Simulation summary

crystal  symmetry  case  method  remark  highest optical phonon frequency at Γ [1/cm]
tetragonal Cl2CuK  I-42d  biaxial ε∥ = -1.5%, (001) plane  r²SCAN+D4  without LO-TO splitting  273
trigonal Br6CaLaNa  P3  at the lattice parameters of NaSrLaBr6  PBEsol  without LO-TO splitting  141
trigonal GeIn4STe6  P-3m1  at the lattice parameters of GeSc4STe6  rVV10  without LO-TO splitting  180
hexagonal CuSnSr  P6_3/mmc  -  PET-MAD-S 1.6 (machine-learned potential)  without LO-TO splitting  183
tetragonal Cu2LaO2ScTe2  P4mm  -  HSE06  without LO-TO splitting  456
rhombohedral Mo2O6TaTi  R3  at the lattice parameters of TiVMo2O6  r²SCAN  without LO-TO splitting  618
trigonal As4Ca3Cd2Cu2  P-3m1  biaxial ε∥ = -2.25%, (11-20) plane  GAM  without LO-TO splitting  210
rhombohedral As5BIn4  R3m  at the lattice parameters of In4BSb5  PET-OMat-S (machine-learned potential)  without LO-TO splitting  501